First-principles data

Within RPBE//r²SCAN+rVV10, the etch step (*O)SiF3 + Cl2(g) → *OCl + SiClF3(g) (Cl2 breaking the last Si-O back bond; once the site has reacted with 2 HF) on amorphous SiO2 (4.1 F nm⁻²) (initial Si site coordination: 3 F at 1.56/1.57/1.57 Å + 1 O at 1.60 Å, A_cell = 1.45 nm²) (remark: not checked against measurements; one patch of a glass that a learned potential made; one site of one small amorphous model; the surface is metastable, as it has a lower form) is found to have an initial-state adsorption energy E_ads (negative values indicate binding) of 0.23 eV, a reaction energy from the separated reactants to the separated products of 1.26 eV, an energy of the separated products relative to the separated reactants, at the most favourable site found of 0.94 eV and an energy of reaction from the isolated reactants to the adsorbed products, without desorption of 1.63 eV.